DFT results

1. clean (0001) surface of ruthenium in comparison with amorphous HfO2 bearing 6.7 OH per square nanometer, initial uptake of HfCl4 after the inhibitor N,N-dimethylaniline (100 Pa; a layer with a one-molecule gap in each cell wherever it stays), precursor pressure of 10 Pa: transition-state theory on optB88-vdW//r²SCAN+rVV10 (no better than guessing on published processes) (remark: r2SCAN+rVV10 missed its lab check on sticking probabilities; first steps on ideal surfaces, not a film's selectivity; one patch of a glass that a learned potential made; this approach missed its lab check on selectivity; uptake on HfO2 may be too high; uptake on Ru(0001) may be too high) lg of the substrate-to-substrate uptake rate ratio, Ru(0001) divided by HfO2, T = 150 °C 0.0, lg of the substrate-to-substrate uptake rate ratio, Ru(0001) divided by HfO2, T = 250 °C 0.0, lg of the substrate-to-substrate uptake rate ratio, Ru(0001) divided by HfO2, T = 350 °C 0.0